crystal; symmetry; case; theory; remark; result
CH(ads) on Ti₅Si₃(0001), mixed Si–Ti termination; -; in-plane cell area 1.44 nm²; rev-vdW-DF2; the surface itself rearranges; "work function (9.0 per nm²) 3.77 eV; mean Bader charge per adsorbate (9.0 per nm²) -1.56 e"
OH⁻ attack with Si–N bond breaking at the Si(NH₂)₂-NH site of a Si(NH₂)₂NH(SiH₂NH) ring cluster representing silicon nitride in aqueous medium; -; 3 additional explicit water molecules, 1 M etchant, associative mechanism; PBE0-D3(BJ)/SMD//B3LYP-D4; this method missed its lab check; "Gibbs energy of the reactant complex relative to the separated reactants (25 °C) 26.2 kJ/mol; Gibbs energy of the first transition state relative to the separated reactants (Si-O forms and H transfer, 25 °C) 57.2 kJ/mol; Gibbs energy of the intermediate relative to the separated reactants (adduct, 25 °C) 10.0 kJ/mol; Gibbs energy of the second transition state relative to the separated reactants (Si-N breaks and H transfer, 25 °C) 12.4 kJ/mol; Gibbs energy of the product complex relative to the separated reactants (25 °C) -83.0 kJ/mol"
a-InGaZnO₄; -; "O atom (bonded to 2 In, 1 Ga and 1 Zn; to 2 In and 1 Zn without the defect; 3.42 Å from the defect) at interstitial H (charge -1; as a hydroxyl; nearest metals Ga at 2.5 Å, Zn at 2.7 Å, In at 3.0 Å, In at 3.2 Å and Zn at 3.6 Å)"; HSE06 on r²SCAN geometries; "such values missed their lab check; a learned potential made the glass; metals trap two of the electrons, and in HSE06 such forms are almost never as stable as charge +1; includes a lasting rearrangement of the glass"; quadrupole coupling C_Q of ¹⁷O 2.12 MHz
Ru; P63/mmc; adsorbed atomic Cl on the (0001) surface, unreconstructed, with the B step (close-packed, with a triangular microfacet), on the vicinal (01-19) surface with terraces 10.5 Å wide on average, between A and B steps in turn, one Cl per 8.1 Å of step; PBEsol; not checked against measurements; "binding energy to the step (from its best terrace site to its best step site, positive if it gathers at steps) 0.24 eV; change in the step energy per length (on moving the Cl from the terrace to the step) -30 meV/Å; log10 of the ratio of its best step site's occupancy to its best terrace site's (dilute Boltzmann estimate at 25 °C) 4.1; log10 of the ratio of its best step site's occupancy to its best terrace site's (dilute Boltzmann estimate at 200 °C) 2.6; log10 of the ratio of its best step site's occupancy to its best terrace site's (dilute Boltzmann estimate at 400 °C) 1.8"
α-AsRh₂; -; grain-boundary-free, perfectly rough surfaces (p = 0), orientationally averaged; PBEsol + a Boltzmann size-effect model; "not checked against measurements; its bulk resistivity comes from a calculation that missed its lab check"; "thin-film resistivity at 295 K (5 nm thick) 13.0 μΩ cm; thin-film resistivity at 295 K (10 nm thick) 8.98 μΩ cm; thin-film resistivity at 295 K (20 nm thick) 6.71 μΩ cm; thin-film resistivity at 295 K (50 nm thick) 5.24 μΩ cm"
reaction 37/4 RhSi(s) + [RhCl(CO)2]2(g) → 9/4 Rh5Si3(s) + 2 SiO2(s) + 4 C(s) + 1/2 SiCl4(g); -; -; RPBE//rev-vdW-DF2; this method missed its lab check, putting depositions too far uphill; "electronic reaction energy -8.52 eV; reaction free energy with each gas at 1 bar (200 °C) -7.36 eV; reaction free energy with each gas at 1 bar (300 °C) -7.14 eV; reaction free energy with each gas at 1 bar (400 °C) -6.91 eV"
aqueous [CeF2(H2O)6]⁺; -; dodecahedral, doublet; B3LYP-D4/C-PCM with no outer waters; -; highest harmonic wavenumber 3844 cm-1
thermal ALD of TiAl on Al-terminated γ-TiAl(110) using sequential pulses of Ti(CH₃)Cl₃, Al(CH₃)₂Cl and H₂; -; doses: 10 Pa for 2 s then 100 Pa for 10 s then 100 Pa for 10 s, with 5 s purges; a mean-field microkinetic model on rev-vdW-DF2 (worse than guessing on published processes); "this model missed its lab check; growth from the precursor alone may be false; the model has no sink for the precursor's carbon, so any that stays limits growth; saturation is unsure, as dense layers rebuild the surface; no growth of TiAl, with solid TiC favoured; that may be false, as this functional puts deposition too far uphill; the precursor alone deposits more if its residues can form a compound"; "net Al growth per cycle (200 °C) 0.00 atoms/nm²; net Ti growth per cycle (200 °C) 0.00 atoms/nm²"